compound & space group & system & functional & remark & result \\
\hline
TaMoC2 & P-3m1 & neutral Ta vacancy, 36-atom cell & HSE06 & - & electronic density of states near the Fermi level (within about 0.4 eV) 0.391 states/eV per atom \\
Mo₃S₂Se₆W & Pm, No. 6 & neutral vacant Se site (site 1 of 6), supercell of 24 atoms & HSE06 & - & calculated largest energy gap near the Fermi level 0.715 eV; calculated energy gap between occupied and unoccupied states 0.715 eV \\
In6AsSb5 & P-1 & Si substituting for Sb (site 3 of 3), 1 in 10 & PBEsol & - & substitutional energy 0.86 eV \\
zinc-blende HgSe & F-43m & Ta substituting for Hg, 1 in 16 & r²SCAN+D3(BJ)-ATM & doubtful: the moment doesn't fit the electron count, so bands are partly filled on this k-mesh & net spin magnetic moment per cell 1.25 Bohr magnetons; maximum local spin moment 0.554 Bohr magnetons \\